Calculated properties

Calculations on CH<sub>3</sub>CH/RuAl(100) (Al-terminated) with rev-vdW-DF2 (remark: this method missed its lab check) yield a formation energy (reference species: CH<sub>4</sub>(g), H<sub>2</sub>(g)) of 1.77 eV.
Calculations on the Σ37 (743)[-111] symmetric tilt grain boundary in bcc Nb with r2SCAN (remark: not checked against measurements) yield a Griffith work of fracture of the perfect crystal on the boundary planes of 4.99 J/m².
With HSE06, we obtain for antisite P on the In sublattice (P<sub>In</sub>) in indium(III) phosphide (ground-state structure at each charge state q) a defect relaxation volume for q = 0 of -11.8 Å3, a dE_f/dε for biaxial strain in the (001) plane, tension positive, q = 0 of 48 meV/%, a lowest slope of formation energy vs. tensile strain among defect orientations, uniaxial stress along [110], charge 0 of -8 meV/% and a dE_f/dε for uniaxial stress ∥ [110] (ε > 0 in tension, q = 0, max. over orientations) of 55 meV/%.
With PBE0-D3(BJ)//ωB97X-D3(BJ), we obtain for the gas-phase dissociative ionization e⁻ + SnCl2(OMe) → SnCl(OMe) + Cl⁺ + 2 e⁻ (remark: not checked against measurements) a 0 K thermochemical threshold energy of 14.85 eV.
Calculations on rocksalt-structured AlN with substitutional Yb at a cation fraction of 16.7% (fully relaxed, single Al<sub>40</sub>Yb<sub>8</sub>N<sub>48</sub> SQS) with r2SCAN+rVV10 yield a Q<sub>Bader</sub>(Al), mean of 2.52 e, a Q<sub>Bader</sub>(Yb), mean of 1.92 e and a Q<sub>Bader</sub>(N), mean of -2.42 e.
With PBEsol on HSE06 geometries, we obtain for Cu at the Si position (Cu<sub>Si</sub>) in sinoite (disilicon dinitride oxide) (charge 0, spin 3/2, about C1 symmetry, nucleus: O with 1 Si at 1.60 Å and 1 Cu at 1.81 Å, 1.81 Å from the atom with the most spin) an isotropic hyperfine interaction with the oxygen-17 nucleus of -11.7 MHz, a ¹⁷O dipolar hyperfine coupling T (A∥ = a<sub>iso</sub> + 2T) of 5.64 MHz, a ¹⁷O quadrupole coupling constant of -3.39 MHz and a spin-up minus spin-down electron count in the atom's Voronoi cell of 0.255 electrons.
Calculations on the surface reaction Ru(C<sub>2</sub>H<sub>5</sub>)Cl<sub>3</sub>_ads → Ru(C<sub>2</sub>H<sub>4</sub>)Cl<sub>3</sub>_ads + H_ads on single-crystal Ru(0001) with RPBE//rev-vdW-DF2 yield an activation energy from the adsorbed reactant of 0.89 eV.
With scalar-relativistic PBE0, we obtain for an isolated K⁰–Sc⁰ atom pair (lowest-energy electronic solution found, vs. two non-interacting atoms) (remark: not checked against measurements) a two-body interaction energy at 1.8 Å separation of 5.305 eV, a two-body interaction energy at 2 Å separation of 2.727 eV, a two-body interaction energy at 2.2 Å separation of 1.461 eV, a two-body interaction energy at 2.4 Å separation of 0.774 eV, a two-body interaction energy at 2.6 Å separation of 0.358 eV and a two-body interaction energy at 2.8 Å separation of 0.106 eV.
With r2SCAN molecular dynamics, we obtain for a recoiling N atom in Si3N4 (β-Si3N4 structure, off the threefold axes, bonded to 3 Si, 182-atom cell at 0 K, kicked along [-0.03 -0.1 0.13 1], 60° from pointing at a bonded neighbour, on a line that passes 0.3 Å from the Si atom 3.4 Å ahead, one trajectory after a recoil of 56.3 eV) a number of surviving N vacancies of 1, a number of surviving Si vacancies of 0.00, a number of surviving interstitials, off-site atoms and antisites of 1, a number of same-species replacements of 0.00 and a distance between the initial and final positions of the primary knock-on atom (PKA) of 3.4 Å.
With rev-vdW-DF2, we obtain for the reaction CHCHCCHO* → CHCHCCO* + H* on Ir(111) a stretched C-H bond length in the TS geometry (bond breaking) of 1.49 Å, an absolute value of the transition-state imaginary frequency, frozen slab of 526 1/cm, a net Bader charge of the adsorbate at the transition state of -0.45 e and a zero-point energy contribution to the forward activation barrier of -0.16 eV.
Calculations on Ta single atom on free-standing 1L h-BN with a four-atom vacancy cluster (one N plus three neighbours) whose 6 rim atoms are substituted by O with r2SCAN+rVV10 (remark: not checked against measurements) yield a through-plane migration barrier across the sheet from the landing site of 0.58 eV and a ΔE‡ for passage through the sheet from the most stable site of 0.72 eV.
Calculations on the first-formed intermediate en route to Si-N bond rupture when HF attacks Si(NH<sub>2</sub>)<sub>2</sub>(OH)-N(SiH<sub>3</sub>)<sub>2</sub> (a cluster representing silicon nitride) in water (3 further explicit waters, etchant at 1 mol/L, associative path; at this point: adduct) with B3LYP-D4/C-PCM yield a length of the Si–N bond to the leaving group of 1.763 Å, an interatomic distance between Si and F in the new bond of 1.714 Å and an entering group–reaction centre–leaving group bond angle of 96 °.
With PBEsol on r2SCAN geometries, we obtain for one impact of a neutral 35 eV Ar atom on Si(100)-(2×1), with one F on each dimer atom (incident along the normal, on a line that passes 1.31 Å from Si 2.5 Å below the top and 0.63 Å from Si 3.9 Å below the top, slab at 0 K) (remark: not checked against measurements; one trajectory, not a mean) a lasting energy change (of the relaxed slab holding the Ar and whatever left it, at rest, over the untouched slab and the free projectile) of 5.08 eV.
With r2SCAN-D4/SMD//B3LYP-D4 with no outer waters, we obtain for [Ru(H<sub>2</sub>O)<sub>6</sub>]²⁺ + C<sub>2</sub>H<sub>3</sub>N<sub>3</sub> ⇌ [Ru(C<sub>2</sub>H<sub>3</sub>N<sub>3</sub>)(H<sub>2</sub>O)<sub>5</sub>]²⁺ + H<sub>2</sub>O in water (ligand, in any protonation state: 1,2,4-triazole) (remark: the same calculation in ωB97M-V/SMD missed its lab check; the method's mean absolute error on like measurements is 8.8 log units) a log K for binding at 25 °C of 10.6.
Calculations on Si-N bond scission by aqueous NH<sub>3</sub> in Si(NH<sub>2</sub>)<sub>2</sub>F-NHSiH<sub>3</sub> (a model cluster for Si3N4) (microsolvated by 3 extra waters, 1 mol/L etchant, associative route) with ωB97M-V/SMD//B3LYP-D4 (remark: this method missed its lab check) yield a Gibbs free energy change from the separated reactants to the fourth intermediate (an adduct) at 25 °C of 68.8 kJ/mol, a free energy of the fifth transition state (hydrogen transfer) with respect to the isolated reactants at 25 °C of 69.7 kJ/mol, a ΔG for forming the fifth intermediate, an adduct, from the separate reactants at 25 °C of 64.1 kJ/mol, a G(TS6, Si-N breaking) − G(separated reactants) at 25 °C of 72.7 kJ/mol and a free energy of the product complex with respect to the isolated reactants at 25 °C of 4.8 kJ/mol.
Calculations on the gas-phase reaction BH2N(CH3)2 → CH3NCH2 + BH3 with ωB97M-V//PBE0-D3(BJ) (remark: not checked against measurements) yield a Δ<sub>r</sub>H(298 K) of 260.4 kJ/mol.